Compound, Case, Theory, Remark, Result
"hydroxylated wurtzite ZnO(0001), with 5.6 bridging OH per nm²", "surface Zn atom (bonded to H and 3 O; 1.0 Å below the adsorbate-free surface's top heavy atom) beside reacted SiHMe3 (split into C3H9Si (on O) and H (on Zn)), coverage 0.92 per nm²", r²SCAN ΔSCF on r²SCAN+rVV10 geometries, "its lab check passed, but had no case like this; the slab has an unscreened polarization field; the slab's own field lowers the top's lines by roughly 0.2 eV against the substrate's; other products may be lower", Zn 2p3/2 binding energy shift relative to the substrate peak -0.08 eV; initial-state contribution to the Zn 2p3/2 core-level shift relative to the substrate peak 0.16 eV
AlN (0001) face with adsorbed fluorine (F/top-layer Al atomic ratio = 0.75), "Zn atom (in C2H5Zn; bonded to C, and to 3 F of the surface) of reacted ZnEt2 (split into C2H5Zn (on F) and C2H5 (on Al)), surface coverage 1.00 nm⁻²", r²SCAN ΔSCF on r²SCAN+rVV10 geometries, not checked against measurements; the slab has an unscreened polarization field; other products may be lower, ΔBE of Zn 2p3/2 vs. 2-fold C-coordinated Zn in gas-phase Zn(C2H5)2 -0.54 eV; initial-state part of the Zn 2p3/2 shift (relative to Zn bonded to 2 C in gaseous ZnEt2) -0.32 eV; final-state (screening) part of the Zn 2p3/2 shift (relative to Zn bonded to 2 C in gaseous ZnEt2) -0.22 eV